crystal; space group; case; theory; remark; result
cubic Ni2Sc2O7; #227; V_Ni; r²SCAN with HSE06 band edges; -; emission linewidth at 300 K for electron capture by the +1 charge state 0.37 eV
tetragonal KNaLaNbO5; #129; W_Nb; r²SCAN with HSE06 band edges; -; luminescence band width at 300 K for capture of a hole by the defect with charge 0 0.72 eV
monoclinic Sr2Hf3O8; #12; Nb_Hf, site 4h at 0 0.26 0.5; r²SCAN with HSE06 band edges; -; luminescence band width at 300 K for capture of a hole by the defect with charge 0 0.73 eV
monoclinic Li5ReO6; #12; N_O, site 4i at 0.27 0 0.73; r²SCAN with HSE06 band edges; -; emission linewidth at 300 K for electron capture by the 0 charge state 0.68 eV
titanite-type CaGe2O5; C2/c; Mn on Ge's site, site 4e at 0 0.69 0.25; r²SCAN with HSE06 band edges; -; luminescence band width at 300 K for capture of a hole by the defect with charge 0 0.72 eV
rhombohedral BaTiO3; #160; Co_Ti; r²SCAN with HSE06 band edges; -; luminescence band width at 300 K for capture of a hole by the defect with charge -2 0.55 eV
double perovskite Ba2InTaO6; -; W_Ta; r²SCAN with HSE06 band edges; further charges may be stable; luminescence band width at 300 K for capture of a hole by the defect with charge 0 0.66 eV
tetragonal SrHfO3; I4/mcm; Nb on Hf's site; r²SCAN with HSE06 band edges; "further charges may be stable; The perfect crystal gains by a distortion that a defect or a carrier set off in another calculation, so it is probably unstable at 0 K, and these numbers are for the undistorted form"; luminescence band width at 300 K for capture of a hole by the defect with charge 0 0.72 eV
rhombohedral BaZrO3; #167; Nb_Zr; r²SCAN with HSE06 band edges; further charges may be stable; luminescence band width at 300 K for capture of a hole by the defect with charge 0 0.68 eV
Ruddlesden-Popper SrLa2Al2O7; -; vanadium-on-aluminum substitution; r²SCAN with HSE06 band edges; -; emission linewidth at 300 K for electron capture by the +2 charge state 0.69 eV
rhombohedral BaZr(BO3)2; #148; vanadium-on-zirconium substitution; r²SCAN with HSE06 band edges; -; luminescence band width at 300 K for capture of a hole by the defect with charge -1 0.79 eV
monoclinic Cs2I4O11; #14; V_Cs, site 4e at 0.12 0.25 0.06; r²SCAN with HSE06 band edges; -; emission linewidth at 300 K for electron capture by the 0 charge state 0.74 eV